formula; case; theory; remark; result
CdI2-structured ZnBr2 homobilayer in antiparallel AbC AcB stacking; stacking order: bottom → top, anions: uppercase; r²SCAN+rVV10; rough, as the fitted sliding curve is poor; interlayer shear mode of rigid layers 13.4 cm-1
a bilayer of GaSe-type Ga2SeTe (Te-Ga-Ga-Se from the bottom) on GaSe-type Ga2SeTe (Se-Ga-Ga-Te from the bottom) in AbbA CbbC stacking; sites lettered from the bottom, anions in capitals; optB86b-vdW; not checked against measurements; "interlayer shear mode of rigid layers 12.4 cm-1; interlayer breathing mode of rigid layers 21.9 cm-1"
a bilayer of SnSSe (S-Sn-Se from the bottom) on SnSSe (Se-Sn-S from the bottom) in AcB AcB stacking; sites lettered from the bottom, anions in capitals; optB86b-vdW; not checked against measurements; "interlayer shear mode of rigid layers 21.1 cm-1; interlayer breathing mode of rigid layers 28.4 cm-1"